- SrPdAg [Imma]: HSE12 V/N 22.3 Å3/atom
- Cu4Bi4Hf2O8SeS3 [Amm2]: PBEsol V/N 14.4 Å3/atom
- Fe13Ga3 [Amm2]: PBEsol V/N 11.4 Å3/atom
- WRu4 [I4/m]: PBEsol V/N 13.9 Å3/atom